Simulation summary

PET-OMAD-S (machine-learned potential) run on KTaS₃ in R3m, rhombohedral, at 2 GPa (remark: doubtful) finished: atomic volume = 21.7 Å³/atom